Simulation summary

| Formula | Space group | System | Functional | Remark | Result |
|---|---|---|---|---|---|
| Pd6Si2Ge | P-62c | - | PW91 | doubtful: it includes the strain energy of another functional's geometry | energy of formation -0.61 eV/atom |
| orthorhombic GaScAl₂O₆ | Pmma, no. 51 | Pmma order with 67% unlike pairs | AM05 | - | mean electron mass 0.47 m_e |
| In4PAs2Sb | P3m1 | - | PET-MAD-S 1.6 (machine-learned potential) | - | volume 29.2 Å³/atom |
| rhombohedral Y₂ScInN₄ | R3̄m, no. 166 | +2% biaxial strain in the (10-10) plane | PBE | - | strain normal to the (10-10) plane -1.145 % |
| L12 YPt₃ | Pm3̄m, no. 221 | - | LDA | - | density of states within about 0.2 eV of the Fermi level 0.663 states/eV per atom; mean Fermi velocity 4.160 10⁵ m/s |
| monoclinic CdMg₂ZnS₃Se | Cm, no. 8 | +2.4% biaxial strain in the (001) plane | GW (G₀W₀@PBE) | - | calculated band gap 3.06 eV |
| NiAg9 | P-6m2 | - | EAM (force field) | - | elastic constant C44 24.58 GPa; Poisson's ratio (Hill average) 0.365; longitudinal speed of sound in a polycrystal 3.835 km/s; transverse speed of sound in a polycrystal 1.770 km/s; elastic Debye temperature 232.3 K |
| monoclinic Zr₅C₂N₃ | C2/m, no. 12 | +1.5% uniaxial strain along [100] | r²SCAN | - | lattice constant a 10.54 Å; lattice constant b 4.618 Å; lattice constant c 7.376 Å; density 6.887 g/cm³; mean distance to the nearest neighbour 2.300 Å; shortest distance from Zr to its first shell of neighbours 2.288 Å |
| SrCaGaSbO6 | I-4 | - | PBEsol | - | volume 11.9 Å³/atom |
| monoclinic ordered Hf₀.₄Zr₀.₆Se₂ | C2/m, no. 12 | +1.5% uniaxial strain along [010] | PBE | doubtful | density of states within about 0.4 eV of the Fermi level 0.334 states/eV per atom |
| trigonal InGaAl₂O₆ | P3̄m1, no. 164 | - | PBEsol | - | energy of formation -2.42 eV/atom |
| IrCu | R-3m | started as C2/m | PBEsol | - | volume 13.0 Å³/atom |